Compound, Case, Method, Remark, Result
180° wall with an (010) wall plane in the polar o-phase (Pca2_1) of Hf0.964Y0.018Nb0.018O2, "with the tetragonal pattern reversed and the polar layers in register, which is locally Pbca, one random arrangement of 168 sites", HSE06 on r2SCAN+rVV10 geometries, not checked against measurements; its three steps pass no Y, "mean barrier for the wall to move one step, held flat (with oxygen crossing the cation plane) 306 mJ/m²"
(100) 180° domain wall in tetragonal Pb0.667Sr0.333TiO3, one random arrangement of 180 sites, LDA on r2SCAN+rVV10 geometries, not checked against measurements; its three steps pass no Sr; may not be converged with the cell's length, "mean barrier for the wall to move one step, held flat 31 mJ/m²"
the 180° domain wall on (010) in polar orthorhombic (Pca21) Hf0.889La0.056Ta0.056O2, "with the tetragonal pattern kept and the polar layers in register, one random arrangement of 216 sites", r2SCAN on r2SCAN+rVV10 geometries, not checked against measurements, "mean barrier for the wall to move one step, held flat (with oxygen staying in its cation tetrahedron) 85 mJ/m²"
180° domain wall on the (10-10) plane in wurtzite Al0.833Mg0.083Zr0.083N, "the zigzag inversion boundary IDB*, one random arrangement of 216 sites", PBEsol on r2SCAN+rVV10 geometries, not checked against measurements; the path didn't fully converge, "mean barrier for the wall to move one step, held flat 323 mJ/m²"
180° domain wall on the (10-10) plane in wurtzite Al0.833Mg0.083Hf0.083N, "the zigzag inversion boundary IDB*, one random arrangement of 216 sites", r2SCAN+rVV10, not checked against measurements; the path didn't fully converge, "mean barrier for the wall to move one step, held flat 359 mJ/m²"
(100) 180° domain wall in tetragonal Pb0.833Sr0.167TiO3, one random arrangement of 180 sites, HSE06 on r2SCAN+rVV10 geometries, not checked against measurements; may not be converged with the cell's length, "mean barrier for the wall to move one step, held flat 80 mJ/m²"
the 180° domain wall on (010) in polar orthorhombic (Pca21) Hf0.929La0.036Ta0.036O2, "with the tetragonal pattern reversed and the polar layers in register, which is locally Pbca, one random arrangement of 168 sites", PBEsol on r2SCAN+rVV10 geometries, not checked against measurements; its three steps pass no Ta, "mean barrier for the wall to move one step, held flat (with oxygen crossing the cation plane) 280 mJ/m²"
180° domain wall on the (11-20) plane in wurtzite Al0.750Y0.250N, "the armchair inversion boundary, one random arrangement of 240 sites", PBEsol on r2SCAN+rVV10 geometries, not checked against measurements; the path didn't fully converge, "mean barrier for the wall to move one step, held flat 164 mJ/m²"
180° domain wall on the (10-10) plane in wurtzite Al0.574Zn0.213Ti0.213N, "the zigzag inversion boundary IDB*, one random arrangement of 216 sites", r2SCAN+rVV10, not checked against measurements; the path didn't fully converge, "mean barrier for the wall to move one step, held flat 327 mJ/m²"
the 180° domain wall on (010) in polar orthorhombic (Pca21) Hf0.964La0.018Ta0.018O2, "with the tetragonal pattern reversed and the polar layers in register, which is locally Pbca, one random arrangement of 168 sites", LDA on r2SCAN+rVV10 geometries, not checked against measurements; its three steps pass no La, "mean barrier for the wall to move one step, held flat (with oxygen crossing the cation plane) 300 mJ/m²"
(100) 180° domain wall in tetragonal PbTi0.583Zr0.417O3, one random arrangement of 180 sites, PBEsol on r2SCAN+rVV10 geometries, not checked against measurements; the path didn't fully converge, "mean barrier for the wall to move one step, held flat 43 mJ/m²"
180° domain wall on the (10-10) plane in wurtzite Al0.833Mg0.083Ti0.083N, "the zigzag inversion boundary IDB*, one random arrangement of 216 sites", r2SCAN+rVV10, not checked against measurements; the path didn't fully converge, "mean barrier for the wall to move one step, held flat 385 mJ/m²"